Computed values

[r2SCAN+U] mitscherlichite (K2CuCl4·2H2O): magnetic moment on the copper atom = 0.70 μB
[HSE06 hybrid DFT] TaK5O4Cl2 (Amm2, no. 38): calculated bandgap energy = 5.27 eV